Simulation summary

r2SCAN meta-GGA gives terbium tin oxide (Tb2Sn2O7) [Fd-3m] a shear modulus G of 103 GPa and an E-modulus of 262 GPa.

r2SCAN meta-GGA gives Pt2Ge3 [Pnma] a shear modulus G of 64 GPa and an E-modulus of 165 GPa.